First-principles data

formula; symmetry; case; method; remark; result
(001) tetragonal K1 Na2 S4 Sb1 surface; I-42m; 7.8 Å film; GGA-PBEsol; -; electron affinity 3.85 eV
TaW3Si8; Cmmm; Sn substituting for Si (next to 5 Si, 1 Ta and 4 W), 1 in 24; GGA-PBEsol; -; density of states within about 0.4 eV of the Fermi level 0.238 states/eV per atom
(11-20) O3-sodium ferrite surface; -; 7.6 Å film; PET-OMat-S (machine-learned potential); not the ground state; surface energy 1.16 J/m2
(010) orthorhombic Nb2 Zr1 surface; Fmmm; 4.9 Å film; GGA-PBE; -; theoretical band gap 0.00 eV
rhombohedral Bi1 Br6 Sb1; R3; nanosheet, 2 layers; PBE+D3(BJ); -; "mean distance to the nearest neighbour 2.836 Å; height between the outermost atoms 9.730 Å; mean spacing of the layers 6.410 Å"
orthorhombic Al3 Ga2 P5; Imm2; neutral Ga antisite on the Al site (site 1 of 2), 30-atom cell; GGA-PBEsol; -; "theoretical widest gap near the Fermi level 1.471 eV; theoretical gap between filled and empty levels 1.471 eV"
L12 Cu3Au; Pm-3m; -; r²SCAN; -; density of states within about 0.2 eV of the Fermi level 0.302 states/eV per atom
CaF2-type cobalt disilicide; -; -; GGA-PBEsol; -; density of states within about 0.4 eV of the Fermi level 0.366 states/eV per atom